Computed values

A two-dimensional structure of Sn$_2$PtS$_4$Se$_2$ (space group Cm) (2 layers thick) was studied in r²SCAN-L, where its directional harmonic mean hole mass ⟨1/m$_h$*⟩⁻¹ equals 0.443 m_e.